Simulation summary

Task: estimate the r²SCAN result for the (110) ZnAgAu<sub>2</sub> surface (space group P4/mmm, No. 123) (6.3 Å film) (remark: doubtful).
Answer: work function 4.51 eV